Formula; Case; Functional; Remark; Shortest interatomic distance from Ru [Å]
amorphous Nb2O5 with one added Ru atom; charge state +3, ground-state site in each structural model, averaged over models; r²SCAN; "this method missed its lab check; a learned potential made the glass"; 1.96